DFT results

Formula  Symmetry  Case  Functional  Remark  Result
AlCa3N  Pm-3m  on the lattice of Ca3GaN  HSE06  -  density of states within about 0.2 eV of the Fermi level 0.515 states/eV per atom
Al2Cu  Pmmm  -  HSE06  doubtful: it relaxed to a cell whose proportions differ from the given one's by over 8%  density of states within about 0.2 eV of the Fermi level 0.274 states/eV per atom
Nb2Pt3  Immm  -  LDA  -  density of states within about 0.2 eV of the Fermi level 0.572 states/eV per atom
BaLi2Pd  R-3m  -  PBEsol  -  density of states within about 0.2 eV of the Fermi level 0.623 states/eV per atom; mean Fermi velocity 3.205 10⁵ m/s; Drude plasma energy (mean over directions) 2.937 eV; Drude plasma energy (in the basal plane) 2.662 eV; Drude plasma energy (along c) 3.422 eV; resistivity times mean free path, ρλ (mean over directions) 24.77 10⁻¹⁶ Ω m²
AsBaCu2P  I4mm  on the lattice of BaRh2AsP  LDA  -  density of states within about 0.2 eV of the Fermi level 0.489 states/eV per atom
CN2Ta3Zr3  P3m1  -  HSE06  -  density of states within about 0.2 eV of the Fermi level 0.297 states/eV per atom
GaRh2Ta  I4/mmm  on the lattice of HfRh2Ga  HISS  -  density of states within about 0.2 eV of the Fermi level 0.242 states/eV per atom; mean Fermi velocity 3.989 10⁵ m/s
CuP3Pb2  Imm2  -  AM05  -  density of states within about 0.2 eV of the Fermi level 0.170 states/eV per atom
CHf2N2Zr  I4/mmm  -  PBEsol  -  density of states within about 0.2 eV of the Fermi level 0.238 states/eV per atom; shear modulus (Hill average) 184.9 GPa; Young's modulus (Hill average) 450.6 GPa; elastic constant C11 509.3 GPa; elastic constant C12 189.0 GPa; elastic constant C13 111.5 GPa
InRh2Ti  Fm-3m  -  PBEsol+D3(BJ)-ATM  -  density of states within about 0.2 eV of the Fermi level 0.901 states/eV per atom; mean Fermi velocity 2.477 10⁵ m/s
FeCoNi2  P4/mmm  -  SCAN  -  density of states within about 0.2 eV of the Fermi level 0.519 states/eV per atom; mean Fermi velocity 4.469 10⁵ m/s; spin polarisation near the Fermi level -46.12 %; largest spin moment on one atom 2.997 μB
Ag2AlTi  Fm-3m  -  HSE06  -  density of states within about 0.2 eV of the Fermi level 0.398 states/eV per atom; mean Fermi velocity 5.657 10⁵ m/s; shear modulus (Hill average) 32.19 GPa; Young's modulus (Hill average) 88.83 GPa; elastic constant C11 132.1 GPa; elastic constant C12 118.7 GPa